Relaxed structures from a DFT study of interstitial H in amorphous In-Ga-Sn oxide (In:Ga:Sn = 1:1:1)

They can include metastable forms and reference structures, such as a clean host or a free molecule. Learned potentials proposed many of the starting structures, and made any amorphous part.

A periodic cell (Ga19HIn19O95Sn19, charge +1), relaxed in r2SCAN:
153
Lattice="12.4554 0 0 0 12.4554 0 0 0 12.4554" pbc="T T T"
O 7.613 2.892 0.111
In 10.263 6.739 0.068
O 6.196 0.393 0.248
O 5.161 4.746 0.218
Sn 0.434 8.911 0.347
O 1.017 11.061 0.41
O 7.247 6.439 0.622
O 2.547 3.773 0.735
O 4.144 11.191 0.813
O 9.222 0.897 0.86
O 0.075 1.122 0.97
Sn 1.391 5.463 0.971
In 7.941 11.609 1.092
In 4.667 6.478 1.457
O 11.255 8.587 1.469
In 10.925 12.302 1.593
O 1.57 8.896 1.941
In 4.843 0.378 1.988
O 2.884 1.216 2.044
In 8.706 2.654 1.997
O 7.116 8.503 2.027
In 2.538 10.689 1.993
O 9.652 6.474 2.092
O 12.341 5.652 2.346
O 2.724 6.156 2.262
O 9.613 10.875 2.282
Ga 2.834 3.023 2.361
O 4.171 8.508 2.361
O 7.648 4.301 2.633
Sn 7.672 6.44 2.623
O 6.561 11.436 2.646
Ga 0.961 1.043 2.65
O 6.028 1.769 2.894
Sn 5.701 9.598 2.933
O 10.566 3.141 3.031
O 1.072 2.881 3.087
O 5.726 6.005 3.142
Sn 11.209 7.399 3.064
O 1.327 11.79 3.282
O 4.136 11.127 3.364
O 11.631 0.602 3.477
In 2.486 7.884 3.539
O 8.78 1.319 3.706
O 3.825 3.691 3.715
Sn 12.1 4.233 3.735
In 6.035 3.715 3.891
Ga 9.649 10.27 4.03
O 9.668 8.376 4.1
In 6.979 0.437 4.326
O 0.419 7.815 4.254
O 10.951 5.959 4.612
O 7.749 6.368 4.637
Sn 10.427 1.801 4.71
O 1.206 5.13 4.841
O 6.009 8.948 4.767
O 8.256 11.196 4.821
O 3.628 6.904 5.098
O 2.737 9.466 5.099
O 11.156 10.36 5.12
Ga 3.664 11.103 5.121
In 0.249 11.746 5.093
Sn 3.221 4.941 5.16
O 6.552 2.21 5.446
O 11.595 3.34 5.464
O 5.266 4.774 5.642
In 5.876 6.941 5.658
Sn 9.299 7.019 5.665
O 5.403 11.749 5.676
Sn 0.113 6.581 5.841
O 2.295 12.027 5.936
O 11.425 0.691 6.068
In 7.163 10.072 6.09
O 9.411 2.425 6.5
Ga 2.938 8.365 6.549
O 10.974 7.81 6.564
O 7.787 8.042 6.681
O 9.221 5.296 6.795
Ga 7.645 2.209 6.903
O 2.995 4.356 7.048
O 1.706 7.064 6.962
Ga 11.025 9.852 6.97
O 4.706 8.44 7.073
Ga 5.343 0.146 7.341
Sn 10.725 3.825 7.278
O 0.012 11.207 7.306
O 7.233 0.449 7.445
O 11.943 5.444 7.431
O 9.222 10.092 7.369
In 4.989 3.838 7.654
O 6.261 6.086 7.755
Ga 11.883 0.742 7.856
Sn 2.017 11.534 7.886
O 4.626 1.706 7.961
O 7.026 3.486 8.048
O 2.261 9.466 8.108
O 6.643 10.26 8.146
O 4.085 11.359 8.074
O 1.311 0.937 8.242
O 11.882 2.58 8.379
Sn 8.002 5.246 8.449
In 2.401 5.771 8.544
Sn 8.169 8.786 8.627
O 11.57 9.068 8.636
In 11.163 6.969 8.705
Sn 4.8 9.443 8.779
O 9.556 4.035 9.049
O 9.072 7.029 8.964
In 7.82 11.905 9.159
O 10.673 0.172 9.287
Ga 1.218 2.572 9.272
O 4.299 5 9.388
Ga 5.518 6.492 9.442
O 3.851 7.512 9.43
H 10.831 11.676 9.364
O 0.819 7.091 9.509
O 1.149 4.449 9.594
Sn 0.849 9.136 9.637
O 6.487 8.188 9.738
Ga 4.365 1.43 9.816
O 1.214 11.147 9.813
O 2.96 2.648 9.939
O 8.814 10.232 9.953
O 5.859 12.453 9.979
O 6.952 5.441 10.244
O 8.281 0.958 10.525
O 11.117 5.8 10.523
O 4.336 9.851 10.624
O 5.428 2.603 10.805
Ga 10.2 4.153 10.762
Ga 0.53 5.718 10.83
O 0.734 1.514 10.886
O 3.499 0.183 11.04
Ga 9.948 0.793 11.212
Ga 3.402 7.77 11.232
O 11.785 9.255 11.166
In 3.748 4.055 11.303
Ga 10.034 9.86 11.294
O 10.708 2.475 11.424
O 1.933 8.85 11.377
Sn 1.598 12.259 11.406
Ga 6.815 1.635 11.476
O 2.498 5.99 11.633
Sn 5.155 11.384 11.569
O 9.128 8.365 11.873
O 10.402 11.578 11.96
Sn 7.104 4.732 12.12
O 9.194 4.941 12.057
Ga 12.408 2.512 12.232
O 4.939 7.592 12.168
In 6.983 8.337 12.174
O 6.9 10.407 12.151
O 0.117 4.305 12.259
O 0.147 6.856 12.448

A periodic cell (Ga19HIn19O95Sn19, charge +1), relaxed in HSE06:
153
Lattice="12.4554 0 0 0 12.4554 0 0 0 12.4554" pbc="T T T"
O 0.112 6.844 0.011
O 5.145 4.867 0.108
In 10.284 6.731 0.059
O 7.577 2.99 0.174
O 6.173 0.439 0.274
Sn 0.461 8.868 0.361
O 1.074 11.068 0.374
O 7.279 6.435 0.653
O 2.55 3.721 0.803
O 4.167 11.166 0.823
O 9.105 0.916 0.984
O 0.018 1.122 0.991
Sn 1.377 5.398 0.958
In 7.908 11.644 1.145
In 4.641 6.5 1.443
O 11.303 8.591 1.511
In 10.838 12.371 1.587
O 1.621 8.937 1.925
In 4.828 0.363 2.028
In 2.51 10.757 1.987
O 2.869 1.167 2.083
In 8.663 2.655 2.075
O 9.648 6.473 2.077
O 7.136 8.51 2.104
O 2.698 6.193 2.199
O 9.61 10.864 2.253
Ga 2.811 2.968 2.415
O 12.344 5.605 2.351
O 4.207 8.474 2.408
Sn 7.671 6.381 2.649
Ga 0.899 1.028 2.66
O 6.529 11.427 2.677
O 7.674 4.28 2.786
O 6.001 1.752 2.937
Sn 5.69 9.593 2.981
O 1.052 2.836 3.139
O 10.557 3.119 3.05
O 5.724 5.968 3.091
Sn 11.218 7.363 3.055
O 1.29 11.794 3.294
O 4.108 11.106 3.366
O 11.577 0.583 3.476
In 2.485 7.886 3.521
O 3.804 3.677 3.744
Sn 12.091 4.206 3.74
O 8.74 1.348 3.799
In 6.005 3.692 3.936
Ga 9.684 10.251 3.996
O 9.705 8.359 4.101
O 0.429 7.771 4.235
In 6.954 0.434 4.366
O 10.949 5.946 4.604
O 7.731 6.428 4.646
Sn 10.418 1.794 4.726
O 1.193 5.098 4.843
O 6.018 8.971 4.81
O 8.284 11.185 4.786
O 3.615 6.881 5.065
O 2.75 9.447 5.105
O 11.172 10.338 5.114
Ga 3.656 11.094 5.128
In 0.236 11.73 5.088
Sn 3.205 4.936 5.165
O 6.519 2.206 5.489
O 11.57 3.334 5.468
O 5.249 4.786 5.646
In 5.858 6.947 5.662
Sn 9.317 7.013 5.657
O 5.378 11.801 5.651
Sn 0.115 6.555 5.824
O 2.271 11.994 5.941
O 11.442 0.685 6.046
In 7.275 10.042 6.072
O 9.409 2.416 6.522
O 11.003 7.791 6.552
Ga 2.917 8.349 6.554
O 7.847 8.049 6.69
O 9.224 5.3 6.781
Ga 7.642 2.218 6.92
O 1.72 7.005 6.94
O 2.988 4.311 7.026
Ga 11.062 9.81 6.961
O 4.687 8.39 7.058
Ga 5.331 0.157 7.324
Sn 10.723 3.807 7.281
O 0 11.2 7.312
O 11.925 5.429 7.404
O 9.274 10.078 7.368
O 7.218 0.469 7.476
In 4.982 3.835 7.638
O 6.282 6.103 7.718
Ga 11.913 0.72 7.817
Sn 2.013 11.487 7.876
O 4.625 1.703 7.991
O 7.019 3.517 8.037
O 4.092 11.305 8.024
O 2.203 9.433 8.071
O 6.691 10.301 8.083
O 1.324 0.895 8.258
O 11.87 2.536 8.358
Sn 8.007 5.27 8.421
In 2.356 5.705 8.524
Sn 8.227 8.798 8.623
O 11.586 9.028 8.647
In 11.186 6.934 8.701
Sn 4.909 9.446 8.708
O 9.558 4.057 9.03
O 9.099 7.033 8.959
O 10.653 0.148 9.219
H 10.641 11.638 9.202
In 7.744 11.915 9.198
Ga 1.216 2.536 9.271
O 4.264 5.043 9.329
Ga 5.508 6.522 9.382
O 1.082 4.396 9.523
O 0.833 7.059 9.494
O 3.933 7.611 9.479
O 6.498 8.243 9.609
Sn 0.86 9.09 9.641
Ga 4.38 1.454 9.845
O 1.276 11.096 9.802
O 8.851 10.268 9.938
O 2.951 2.645 9.974
O 5.829 12.424 9.98
O 6.935 5.489 10.194
O 11.155 5.782 10.514
O 8.263 0.959 10.555
O 4.384 9.939 10.563
Ga 10.215 4.16 10.742
O 5.45 2.613 10.825
Ga 0.568 5.671 10.83
O 0.71 1.469 10.885
Ga 10.013 0.77 10.998
O 3.509 0.195 11.06
Ga 3.676 8.268 11.198
O 11.825 9.3 11.193
In 3.696 4.087 11.301
Ga 10.068 9.906 11.305
O 10.684 2.449 11.371
O 1.951 8.8 11.375
Sn 1.616 12.239 11.367
Ga 6.849 1.699 11.552
O 2.355 5.782 11.619
Sn 5.175 11.443 11.608
O 9.173 8.404 11.904
O 10.381 11.652 11.943
O 9.171 4.989 11.975
Sn 7.09 4.796 12.055
Ga 12.368 2.474 12.224
O 5.024 7.743 12.249
O 6.917 10.451 12.172
O 0.063 4.253 12.278
In 7.082 8.399 12.38

A periodic cell (Ga19HIn19O95Sn19, charge +1), relaxed in r2SCAN:
153
Lattice="12.4554 0 0 0 12.4554 0 0 0 12.4554" pbc="T T T"
O 0.125 6.877 0.033
O 7.63 2.915 0.052
In 10.283 6.784 0.088
O 6.173 0.458 0.188
O 5.125 4.775 0.22
Sn 0.449 8.911 0.391
O 1.013 11.054 0.44
O 7.2 6.445 0.663
O 2.479 3.714 0.791
O 4.224 11.151 0.839
O 0.137 1.098 0.893
O 9.122 0.884 1.022
Sn 1.37 5.437 0.97
In 7.901 11.641 1.087
In 10.896 12.297 1.42
In 4.646 6.497 1.456
O 11.264 8.621 1.51
In 4.87 0.408 1.976
In 8.616 2.637 2.021
O 1.578 8.939 1.985
In 2.58 10.714 2.005
O 2.896 1.194 2.061
O 9.638 6.491 2.107
O 7.131 8.53 2.068
O 2.704 6.171 2.249
O 9.615 10.861 2.225
Ga 2.787 2.992 2.417
O 12.333 5.66 2.369
O 4.171 8.52 2.351
Ga 0.951 1 2.614
O 7.637 4.315 2.667
Sn 7.66 6.447 2.65
O 6.558 11.48 2.671
O 6.058 1.792 2.915
O 10.63 3.069 2.898
Sn 5.682 9.639 2.917
Sn 11.197 7.418 3.078
O 1.03 2.813 3.175
O 5.703 6.009 3.163
O 11.613 0.479 3.344
O 1.378 11.796 3.305
O 4.162 11.152 3.413
In 2.492 7.895 3.544
O 3.787 3.687 3.749
Sn 12.051 4.237 3.728
O 8.72 1.458 3.887
In 5.998 3.755 3.914
Ga 9.648 10.287 3.988
O 9.657 8.393 4.104
O 0.416 7.827 4.267
In 6.94 0.457 4.407
Sn 10.528 1.718 4.534
O 10.923 5.989 4.624
O 7.716 6.394 4.671
O 5.964 8.93 4.742
O 8.26 11.204 4.816
O 1.122 5.079 4.891
O 3.58 6.875 5.078
O 2.75 9.482 5.107
O 11.13 10.381 5.137
In 0.296 11.677 5.075
Sn 3.155 4.924 5.195
Ga 3.718 11.121 5.189
O 11.29 3.396 5.424
O 6.547 2.292 5.463
In 5.804 6.93 5.637
O 5.201 4.774 5.696
Sn 9.289 7.035 5.671
Sn 0.089 6.613 5.847
O 5.446 11.753 5.8
O 11.508 0.739 5.966
In 7.083 10.093 6.035
O 2.297 12.008 5.962
O 10.947 7.849 6.586
Ga 2.888 8.397 6.572
O 7.861 8.151 6.674
O 9.181 5.258 6.783
O 9.38 2.262 6.938
Ga 7.488 2.244 6.987
O 1.707 7.039 6.952
O 4.672 8.411 7.049
Ga 11.021 9.904 7.004
O 2.904 4.319 7.072
Sn 10.729 3.897 7.331
O 12.445 11.247 7.299
O 11.922 5.501 7.441
O 9.232 10.268 7.441
O 7.286 0.464 7.458
H 9.65 1.623 7.636
Ga 5.45 0.007 7.674
In 4.882 3.778 7.683
O 6.293 6.183 7.742
Ga 11.909 0.711 7.801
Sn 2.008 11.524 7.909
O 4.629 1.658 7.975
O 6.944 3.544 8.112
O 2.14 9.455 8.078
O 6.65 10.315 8.1
O 4.047 11.235 8.061
O 1.314 0.931 8.242
O 11.928 2.599 8.27
Sn 7.975 5.283 8.464
In 2.358 5.784 8.572
Sn 8.137 8.809 8.627
In 11.152 7.012 8.741
O 11.532 9.104 8.669
Sn 4.878 9.423 8.744
In 8.471 11.872 8.789
O 10.411 0.393 8.943
O 9.055 7.054 8.953
O 9.552 4.096 9.085
Ga 1.198 2.592 9.237
O 4.259 5.037 9.361
Ga 5.486 6.508 9.421
O 0.8 7.116 9.516
O 3.864 7.582 9.459
O 1.064 4.455 9.556
O 6.452 8.233 9.692
Sn 0.821 9.154 9.668
O 1.23 11.155 9.843
O 5.691 0.028 9.852
Ga 4.33 1.462 9.858
O 2.929 2.681 9.942
O 8.771 10.18 9.993
O 6.918 5.5 10.252
O 8.256 0.83 10.452
O 11.118 5.85 10.549
O 4.327 9.907 10.594
Ga 10.061 0.836 10.777
O 0.631 1.522 10.815
O 5.433 2.642 10.799
Ga 10.192 4.215 10.811
Ga 0.544 5.727 10.85
O 3.43 0.237 11.146
Ga 3.608 8.208 11.211
O 11.801 9.272 11.207
In 3.694 4.085 11.324
Ga 10.072 9.926 11.256
Ga 6.87 1.649 11.377
O 10.65 2.488 11.387
O 1.929 8.843 11.404
Sn 1.519 12.305 11.445
Sn 5.155 11.465 11.539
O 2.38 5.841 11.63
O 10.474 11.719 11.787
O 9.167 8.439 11.934
Sn 7.072 4.754 12.114
O 9.159 5.022 12.061
Ga 12.356 2.523 12.203
O 4.991 7.653 12.194
O 6.852 10.434 12.175
O 0.018 4.307 12.286
In 7.049 8.384 12.279

A periodic cell (Ga19HIn19O95Sn19, charge +1), relaxed in HSE06:
153
Lattice="12.4554 0 0 0 12.4554 0 0 0 12.4554" pbc="T T T"
O 0.125 6.868 0.03
O 7.607 2.971 0.092
O 5.126 4.841 0.144
In 10.285 6.78 0.085
O 6.169 0.467 0.202
Sn 0.472 8.894 0.387
O 1.053 11.075 0.406
O 7.224 6.433 0.675
O 2.502 3.725 0.82
O 4.212 11.176 0.831
O 0.062 1.121 0.933
Sn 1.366 5.419 0.962
O 9.072 0.899 1.058
In 7.881 11.647 1.122
In 10.847 12.332 1.44
In 4.641 6.504 1.452
O 11.301 8.603 1.515
In 4.856 0.398 1.989
O 1.604 8.977 1.968
In 2.558 10.769 1.997
O 2.879 1.183 2.073
In 8.608 2.649 2.059
O 9.635 6.492 2.1
O 7.123 8.514 2.112
O 2.688 6.213 2.201
O 9.604 10.872 2.234
Ga 2.771 2.975 2.433
O 12.332 5.633 2.363
O 4.188 8.503 2.375
Ga 0.912 1.007 2.62
Sn 7.659 6.408 2.661
O 6.536 11.46 2.688
O 7.654 4.294 2.768
O 6.025 1.766 2.949
O 10.616 3.07 2.925
Sn 5.671 9.627 2.944
O 5.708 5.979 3.132
Sn 11.202 7.399 3.068
O 1.016 2.808 3.19
O 1.343 11.809 3.309
O 11.579 0.484 3.363
O 4.14 11.141 3.413
In 2.492 7.909 3.53
Sn 12.046 4.232 3.732
O 3.771 3.689 3.753
O 8.713 1.454 3.916
In 5.98 3.727 3.939
Ga 9.654 10.282 3.994
O 9.694 8.389 4.101
O 0.421 7.801 4.244
In 6.933 0.449 4.422
Sn 10.517 1.724 4.549
O 10.929 5.989 4.615
O 7.711 6.445 4.67
O 5.948 8.93 4.763
O 8.249 11.185 4.814
O 1.113 5.072 4.886
O 3.578 6.855 5.047
O 2.763 9.464 5.113
In 0.274 11.69 5.08
Sn 3.143 4.922 5.186
O 11.126 10.389 5.152
Ga 3.711 11.112 5.192
O 11.281 3.396 5.426
O 6.544 2.273 5.477
In 5.784 6.921 5.619
O 5.186 4.768 5.689
Sn 9.3 7.049 5.664
Sn 0.091 6.611 5.832
O 5.438 11.752 5.801
O 11.503 0.749 5.972
In 7.08 10.085 6.033
O 2.276 11.981 5.963
O 10.966 7.844 6.572
Ga 2.879 8.395 6.584
O 7.913 8.184 6.671
O 9.198 5.278 6.769
O 9.376 2.272 6.947
O 1.719 7.01 6.929
Ga 7.485 2.239 6.999
O 2.9 4.289 7.042
Ga 11.028 9.902 7.019
O 4.657 8.391 7.061
Sn 10.736 3.897 7.325
O 12.433 11.252 7.308
O 11.919 5.502 7.423
O 7.286 0.467 7.483
O 9.256 10.281 7.476
H 9.651 1.634 7.637
In 4.875 3.764 7.66
O 6.318 6.204 7.698
Ga 5.45 12.447 7.684
Ga 11.9 0.708 7.805
Sn 1.996 11.5 7.899
O 4.648 1.655 7.984
O 4.036 11.213 8.046
O 6.94 3.575 8.078
O 2.104 9.441 8.059
O 6.656 10.331 8.079
O 1.305 0.904 8.265
O 11.927 2.592 8.261
Sn 7.982 5.302 8.428
In 2.33 5.736 8.536
Sn 8.16 8.819 8.62
In 11.159 6.997 8.729
O 11.554 9.074 8.671
Sn 4.908 9.423 8.734
In 8.466 11.874 8.806
O 10.398 0.397 8.95
O 9.068 7.062 8.931
O 9.556 4.121 9.059
Ga 1.204 2.567 9.245
O 4.246 5.054 9.302
Ga 5.486 6.521 9.36
O 1.054 4.427 9.535
O 0.813 7.092 9.503
O 3.901 7.612 9.482
O 6.462 8.242 9.62
Sn 0.833 9.122 9.67
O 5.689 0.011 9.848
O 1.26 11.119 9.83
Ga 4.357 1.466 9.863
O 2.941 2.677 9.947
O 8.78 10.177 10
O 6.911 5.511 10.203
O 8.247 0.849 10.469
O 11.135 5.843 10.537
O 4.365 9.938 10.579
Ga 10.051 0.835 10.775
O 0.656 1.5 10.843
O 5.449 2.642 10.809
Ga 10.197 4.22 10.783
Ga 0.553 5.705 10.84
O 3.45 0.239 11.134
Ga 3.666 8.271 11.213
O 11.823 9.297 11.218
In 3.69 4.094 11.305
Ga 10.08 9.934 11.271
Ga 6.887 1.678 11.427
O 10.653 2.491 11.358
O 1.946 8.813 11.396
Sn 1.558 12.279 11.401
Sn 5.173 11.48 11.547
O 2.353 5.785 11.618
O 10.442 11.732 11.811
O 9.149 5.046 12.005
O 9.18 8.447 11.959
Sn 7.068 4.791 12.062
Ga 12.341 2.506 12.203
O 5.018 7.718 12.24
O 6.858 10.445 12.206
O 0.03 4.286 12.281
In 7.078 8.405 12.377

A periodic cell (Ga19HIn19O95Sn19, charge -1), relaxed in r2SCAN:
153
Lattice="12.4554 0 0 0 12.4554 0 0 0 12.4554" pbc="T T T"
O 7.643 2.888 0.021
In 10.268 6.796 0.059
O 6.156 0.427 0.169
O 5.177 4.763 0.199
Sn 0.47 8.893 0.375
O 1.123 10.896 0.409
O 7.24 6.445 0.606
O 0.312 0.82 0.834
O 2.611 3.794 0.762
Sn 1.385 5.436 0.934
O 4.26 11.097 0.895
O 9.127 0.889 0.977
In 7.92 11.627 1.053
H 11.276 2.779 1.235
In 4.644 6.48 1.439
O 11.255 8.536 1.45
In 10.893 12.363 1.522
In 4.875 0.387 1.963
In 8.656 2.625 2.031
O 7.087 8.509 2.019
O 1.526 8.884 2.028
In 2.576 10.649 2.026
O 2.92 1.199 2.085
O 9.634 6.469 2.087
O 2.701 6.171 2.234
O 12.325 5.61 2.326
O 4.131 8.531 2.344
O 9.634 10.877 2.256
Ga 2.818 3.004 2.366
Ga 0.976 0.982 2.612
O 7.598 4.301 2.596
Sn 7.654 6.444 2.605
O 6.574 11.461 2.65
O 6.059 1.77 2.89
Sn 5.662 9.642 2.873
O 1.043 2.846 3.047
O 5.704 6.016 3.135
Sn 11.21 7.378 3.053
O 10.39 3.266 3.246
O 1.345 11.764 3.316
O 11.631 0.679 3.397
O 4.156 11.161 3.438
In 2.487 7.874 3.569
O 3.806 3.674 3.723
Sn 12.089 4.212 3.74
O 8.762 1.286 3.784
In 6.013 3.711 3.888
Ga 9.639 10.294 4.014
O 9.686 8.392 4.071
O 0.408 7.822 4.259
In 6.954 0.428 4.384
O 10.948 5.977 4.619
O 7.731 6.422 4.625
Sn 10.42 1.813 4.733
O 5.933 8.911 4.697
O 1.195 5.146 4.819
O 8.213 11.14 4.837
O 3.63 6.877 5.07
O 2.742 9.494 5.124
O 11.134 10.401 5.127
In 0.274 11.747 5.108
Sn 3.2 4.929 5.159
Ga 3.701 11.145 5.214
O 6.539 2.25 5.438
O 11.668 3.329 5.504
In 5.818 6.924 5.589
Sn 9.298 7.077 5.643
O 5.244 4.756 5.652
Sn 0.103 6.604 5.838
O 5.439 11.751 5.827
In 6.975 10.078 6.04
O 2.296 12.047 5.994
O 11.419 0.682 6.053
O 9.408 2.466 6.504
O 10.97 7.872 6.561
Ga 2.886 8.455 6.616
O 9.21 5.344 6.742
O 7.854 8.175 6.652
Ga 7.632 2.26 6.887
O 1.729 7.06 6.927
O 2.958 4.323 7.029
Ga 11.055 9.914 6.999
O 4.678 8.48 7.065
Sn 10.729 3.864 7.257
O 0.029 11.215 7.289
O 11.918 5.498 7.42
O 9.262 10.265 7.431
O 7.319 0.504 7.462
In 4.921 3.717 7.641
Ga 5.484 0.018 7.728
O 6.291 6.203 7.693
Ga 11.836 0.76 7.868
O 4.597 1.641 8.001
O 6.99 3.547 8.006
Sn 1.99 11.569 7.959
O 2.159 9.482 8.125
O 6.635 10.319 8.117
O 4.035 11.265 8.082
O 1.254 0.96 8.293
O 11.859 2.623 8.357
Sn 7.981 5.304 8.386
In 2.409 5.784 8.519
Sn 8.135 8.84 8.616
In 11.152 7.022 8.704
O 11.544 9.104 8.665
In 8.58 11.908 8.718
Sn 4.843 9.435 8.803
O 9.051 7.08 8.924
O 9.524 4.109 8.987
O 10.529 0.213 9.089
O 4.308 4.981 9.327
Ga 1.124 2.597 9.358
Ga 5.51 6.482 9.384
O 3.854 7.501 9.405
O 1.128 4.491 9.504
O 0.81 7.127 9.492
O 6.461 8.209 9.702
Sn 0.816 9.186 9.691
O 5.644 0.024 9.87
Ga 4.279 1.431 9.893
O 1.213 11.195 9.903
O 2.895 2.659 9.996
O 8.775 10.204 9.977
O 6.945 5.471 10.204
O 8.251 0.787 10.438
O 11.101 5.848 10.5
O 4.315 9.837 10.635
Ga 10.158 4.21 10.703
Ga 10.049 0.799 10.825
O 5.431 2.617 10.783
Ga 0.526 5.723 10.787
O 0.557 1.607 10.929
O 3.382 0.227 11.221
O 10.608 2.507 11.209
Ga 3.417 7.758 11.214
O 11.778 9.249 11.208
In 3.754 4.068 11.3
Ga 10.057 9.932 11.26
Ga 6.865 1.611 11.357
O 1.934 8.792 11.377
Sn 5.099 11.413 11.544
O 2.545 5.984 11.604
Sn 1.433 12.373 11.558
O 9.136 8.436 11.906
O 10.438 11.689 11.874
O 9.185 5.008 12.016
O 0.243 4.318 12.109
Sn 7.111 4.734 12.084
O 4.95 7.604 12.164
In 6.992 8.365 12.188
O 6.843 10.419 12.166
Ga 12.131 2.559 12.392
O 0.17 6.855 12.439

A periodic cell (Ga19HIn19O95Sn19, charge -1), relaxed in HSE06:
153
Lattice="12.4554 0 0 0 12.4554 0 0 0 12.4554" pbc="T T T"
O 7.627 2.937 0.05
O 5.186 4.81 0.14
In 10.264 6.803 0.061
O 6.141 0.426 0.187
Sn 0.485 8.885 0.376
O 1.138 10.889 0.398
O 7.257 6.427 0.622
O 0.295 0.802 0.828
O 2.638 3.816 0.774
Sn 1.396 5.437 0.923
O 4.231 11.113 0.896
O 9.081 0.896 1.006
In 7.895 11.632 1.082
H 11.261 2.749 1.214
In 4.646 6.48 1.441
O 11.279 8.505 1.449
In 10.86 12.395 1.516
In 4.852 0.367 1.98
O 1.54 8.899 2.026
In 2.555 10.669 2.036
O 2.908 1.196 2.083
In 8.662 2.638 2.053
O 9.633 6.462 2.084
O 7.077 8.491 2.052
O 2.699 6.198 2.202
O 12.338 5.598 2.321
O 9.628 10.895 2.26
Ga 2.806 2.996 2.364
O 4.142 8.521 2.362
Ga 0.952 0.982 2.601
Sn 7.659 6.397 2.616
O 7.603 4.271 2.691
O 6.553 11.434 2.666
O 6.02 1.729 2.929
Sn 5.654 9.623 2.902
O 1.031 2.843 3.036
Sn 11.219 7.359 3.048
O 5.714 6.009 3.122
O 10.406 3.26 3.233
O 1.332 11.78 3.33
O 11.609 0.685 3.382
O 4.14 11.143 3.446
In 2.494 7.875 3.567
O 3.792 3.671 3.72
Sn 12.094 4.212 3.732
O 8.757 1.302 3.805
In 5.997 3.655 3.919
Ga 9.649 10.294 4.015
O 9.726 8.395 4.069
O 0.419 7.794 4.243
In 6.96 0.411 4.39
O 10.959 5.98 4.609
O 7.741 6.467 4.622
Sn 10.423 1.822 4.727
O 5.921 8.899 4.719
O 1.192 5.132 4.821
O 8.204 11.12 4.836
O 3.64 6.839 5.036
O 2.751 9.471 5.132
O 11.131 10.42 5.143
In 0.269 11.755 5.117
Sn 3.193 4.913 5.157
Ga 3.696 11.127 5.225
O 6.545 2.212 5.454
O 11.651 3.343 5.488
In 5.802 6.889 5.537
O 5.236 4.725 5.643
Sn 9.315 7.096 5.638
Sn 0.11 6.598 5.828
O 5.433 11.736 5.836
O 11.443 0.709 6.037
In 6.969 10.066 6.041
O 2.282 12.012 6.007
O 9.413 2.476 6.496
O 10.993 7.872 6.551
O 7.909 8.21 6.649
O 9.223 5.362 6.721
Ga 2.865 8.474 6.65
Ga 7.642 2.25 6.898
O 1.747 7.038 6.909
O 2.964 4.311 7.017
Ga 11.057 9.924 7.016
O 4.653 8.488 7.085
Sn 10.734 3.868 7.244
O 0.008 11.24 7.306
O 11.912 5.502 7.403
O 7.316 0.51 7.5
O 9.279 10.284 7.465
In 4.919 3.696 7.631
O 6.313 6.221 7.638
Ga 5.478 0.006 7.739
Ga 11.835 0.767 7.862
O 4.607 1.637 8.021
O 6.993 3.57 7.971
Sn 1.976 11.563 7.971
O 2.104 9.487 8.118
O 6.643 10.332 8.105
O 4.019 11.252 8.088
O 1.253 0.952 8.303
O 11.871 2.631 8.336
Sn 7.989 5.321 8.345
In 2.414 5.771 8.506
Sn 8.152 8.848 8.609
In 11.161 7.015 8.693
O 11.55 9.089 8.671
In 8.569 11.908 8.742
Sn 4.875 9.441 8.805
O 9.062 7.088 8.902
O 9.53 4.135 8.959
O 10.504 0.246 9.077
O 4.318 4.983 9.286
Ga 5.514 6.492 9.319
Ga 1.135 2.592 9.359
O 3.864 7.496 9.411
O 1.142 4.489 9.497
O 0.814 7.125 9.482
O 6.46 8.212 9.631
Sn 0.808 9.178 9.703
O 5.622 0.001 9.885
Ga 4.288 1.426 9.913
O 1.211 11.184 9.91
O 2.905 2.66 10.011
O 8.773 10.198 9.985
O 6.945 5.482 10.154
O 8.238 0.804 10.461
O 11.12 5.85 10.493
O 4.337 9.832 10.631
Ga 10.163 4.228 10.674
Ga 10.039 0.816 10.813
O 5.437 2.609 10.801
Ga 0.543 5.725 10.782
O 0.565 1.597 10.931
O 3.368 0.218 11.222
O 10.61 2.524 11.186
Ga 3.443 7.768 11.212
O 11.782 9.267 11.226
In 3.756 4.082 11.285
Ga 10.054 9.942 11.275
Ga 6.87 1.627 11.408
O 1.934 8.775 11.371
O 2.551 5.981 11.592
Sn 5.087 11.411 11.557
Sn 1.43 12.362 11.555
O 9.135 8.448 11.934
O 10.416 11.712 11.874
Sn 7.109 4.765 12.029
O 9.174 5.04 11.963
O 0.267 4.312 12.107
O 4.96 7.635 12.196
O 6.832 10.423 12.198
In 7.003 8.38 12.286
Ga 12.132 2.559 12.371
O 0.181 6.85 12.435
